{"compound": "Au3Cs4Cl", "space_group": "Im-3m", "method": "GGA-PBE", "magnetization M [μ_B/atom]": 0.0}
{"compound": "NaBa2ScO6", "space_group": "C2", "method": "r²SCAN", "magnetization M [μ_B/atom]": 0.0}
{"compound": "ScFeSbO6", "space_group": "P-31c", "method": "GGA-PBE", "magnetization M [μ_B/atom]": 0.2}
{"compound": "Co16W6Si7", "space_group": "Fm-3m", "method": "r²SCAN", "magnetization M [μ_B/atom]": 0.6}
{"compound": "Ba3PtC2", "space_group": "R-3", "method": "HSE", "magnetization M [μ_B/atom]": 0.0}
{"compound": "Pt2NiAgO6", "space_group": "Immm", "method": "r²SCAN+U", "magnetization M [μ_B/atom]": 0.1}
{"compound": "TiNF", "space_group": "Imma", "method": "r²SCAN+rVV10", "magnetization M [μ_B/atom]": 0.0}
{"compound": "BeReWC2", "space_group": "R-3m", "method": "r²SCAN", "magnetization M [μ_B/atom]": 0.0}
{"compound": "CoF4", "space_group": "P2/c", "method": "r²SCAN+U", "magnetization M [μ_B/atom]": 0.0}
{"compound": "Ag3K3Sb2", "space_group": "R-3m", "method": "HSE", "magnetization M [μ_B/atom]": 0.0}
{"compound": "RuTa2B2", "space_group": "P4/mnc", "method": "GGA-PBE", "magnetization M [μ_B/atom]": 0.0}
{"compound": "Mg6Cu7Al3Si2", "space_group": "C2/m", "method": "r²SCAN", "magnetization M [μ_B/atom]": 0.0}